r2SCAN+rVV10 predicts that Hg3(SeO4)(TeO3)2 [P21] has an average electron effective mass of 1.10 m_e.
Experiment gives O7 V3 (C2/c) a formation enthalpy of -2327.9 kJ/mol (298 K). r2SCAN+U predicts that O7 V3 [I4/mmm] has a formation energy of -2.34 eV per atom.
DFT-r2SCAN gives Ga2 La1 Zn2 [I4/mmm] a formation energy of -0.59 eV per atom.
r2SCAN+rVV10 gives C5H7Cl2N5O [Pnma] a m_e* along a of 1.4 m_e, an electron m* (∥ b) of 6.4 m_e and an electron effective mass along [001] of 16 m_e.